Calculated properties

- tetragonal WMnCoGa (#139): DFT-HSE06 B0 243 GPa
- trigonal CsLiGeF₆ (#149), on the lattice of RbLiGeF6: DFT-PBEsol lowest q = 0 optical phonon frequency ν_opt (minus sign if imaginary) 53.54 cm^-1, average high-frequency dielectric constant 2.087, n∞ (orientational average) 1.445, birefringence (ne − no) 0.011